Calculations on Ba3O5Rh in P4/mbm with DFT (r2SCAN) yield a ratio of bulk modulus to shear modulus of 2.86, a longitudinal wave velocity of 4.29 km/s, a transverse sound velocity of 2.10 km/s, a mean sound velocity vm of 2.35 km/s, a Debye temperature θD of 268 K and a κL,min of 0.69 W m-1 K-1. With DFT (r2SCAN), we obtain for AsCu12S16Sb3 in Amm2 a ratio of bulk modulus to shear modulus of 2.50, a longitudinal wave velocity of 5.05 km/s, a transverse sound velocity of 2.58 km/s, a mean sound velocity vm of 2.89 km/s, a Debye temperature θD of 322 K and a κL,min of 0.80 W m-1 K-1.